We ran optB88-vdW//rev-vdW-DF2 on the reaction HCO* → CO* + H* on Ru(0001) (remark: the same calculation in rev-vdW-DF2 missed its lab check; no saddle, as the path falls straight to the products) and found that its energy of the proposed path's top above the adsorbed reactant is 0.09 eV. We ran a collision-limit estimate on ωB97M-V//PBE0-D3(BJ) on the gas-phase reaction TiF4(OH2) → TiF4 + H2O (remark: not checked against measurements) and found that its log10 of an upper bound on the high-pressure rate constant in s⁻¹ (200 °C) is 10.9, its log10 of an upper bound on the high-pressure rate constant in s⁻¹ (300 °C) is 11.8 and its log10 of an upper bound on the high-pressure rate constant in s⁻¹ (400 °C) is 12.4. We ran r²SCAN on a Hf atom (bonded to 6 O at 1.95 to 2.20 Å; bonded to the added O; 3.9 Å into the amorphous HfO2 from the electrode's outer plane) at interstitial O (4.3 Å into the amorphous HfO2 from the electrode's outer plane) in a stack of TiN(001)/a-HfO2/TiN(001) (+5.2 O/nm²) (remark: one small model of the interface; the stack has a lower, rebuilt form; includes a wider rearrangement of the stack; atoms move off their sites) and found that its Bader charge of Hf (ground state) is 2.73 e and its gain of electrons on the atom with a core hole (in the bands within about 1 eV of the Fermi level) is 0.06. We ran r2SCAN ΔSCF on r2SCAN+rVV10 geometries on an N atom (bonded to 2 C and Al; accepting an H bond from O) of intact adsorbed Al(NMe2)3 on amorphous SiO2 with a surface OH density of 4.1 nm⁻² (θ = 0.69 nm⁻²) (remark: its lab check passed, but had no case like this; one small patch, and a learned potential made the glass; the surface is metastable, as it has a lower form; at best metastable, as a reacted form is lower) and found that its core-level N 1s binding energy (from the vacuum level of the adsorbate-free surface, calibrated to one measured line) is 404.01 eV. We ran scalar-relativistic r2SCAN on an isolated Ag⁰–W⁰ atom pair (different orbitals for different spins, lowest state found) and found that its net number of unpaired spins (1.8 Å apart) is 5, its net number of unpaired spins (2 Å apart) is 5, its net number of unpaired spins (2.2 Å apart) is 5 and its net number of unpaired spins (2.4 Å apart) is 5. We ran r2SCAN ΔSCF on r2SCAN+rVV10 geometries on a surface Al atom (bonded to 5 O; 1.5 Å below the adsorbate-free surface's top heavy atom) beside intact adsorbed SiHCl3 on bare, unpassivated (0001) surface of the α polymorph of Al2O3 (θ = 0.73 nm⁻²) (remark: its lab check passed, but had no case like this; its calibration, in a metal, may not carry over; at best metastable, as a reacted form is lower; a bond of the surface opens) and found that its core-level Al 2p3/2 binding energy (from the vacuum level of the adsorbate-free surface, calibrated to one measured line) is 78.91 eV. When an O atom (bonded to 2 Ga and 1 Zn; 2.57 Å from the defect) at an O vacancy holding two H (charge +2; as one H on metal and a hydroxyl; the missing O was bonded to 1 Ga and 2 Zn; nearest metals Ga at 2.1 Å, Zn at 2.2 Å, Zn at 2.5 Å, Zn at 3.3 Å and Ga at 3.9 Å) in a-InGaZnO4 (low density, 5.53 g/cc) is calculated with r²SCAN (remark: not checked against measurements; a learned potential made the glass; without the cell's charged background, about 0.2 eV higher per unit of positive charge; with the core hole its sign may differ), the initial-state O 1s binding-energy shift (relative to its element's mean in the defect-free film) is -0.13 eV and the initial-state O 1s binding-energy shift (relative to the same atom without the defect) is 0.14 eV. When sphalerite-type AlN with B and Y occupying 12.5% and 12.5% of the cation sublattice, respectively (fully relaxed, single Al36B6Y6N48 SQS) is calculated with r2SCAN+rVV10, the mean Bader charge of Al is 2.48 e, the mean Bader charge of Y is 1.97 e, the mean Bader charge of B is 2.23 e and the mean Bader charge of N is -2.39 e.